r2SCAN gives Zr3Ni4Sb4 (I-42m) a density of 7.47 g/cm3, an energy above the lowest-energy combination of other phases of -72 meV/atom and a cohesion energy of 4.90 eV atom⁻¹. r2SCAN+rVV10 predicts that KGeP (P63mc) has a density of 3.19 g/cm3, an energy above the lowest-energy combination of other phases of 22 meV/atom and a cohesion energy of 3.23 eV atom⁻¹. r2SCAN predicts that trigonal TbThN$_{2}$F (P3m1) has a density of 9.28 g/cm3 and an energy above the lowest-energy combination of other phases of 139 meV/atom. r2SCAN predicts that Tl2VO2(AsO4) (Pmc21) has a density of 6.28 g/cm3, an energy above the lowest-energy combination of other phases of 14 meV/atom and a cohesion energy of 4.54 eV atom⁻¹.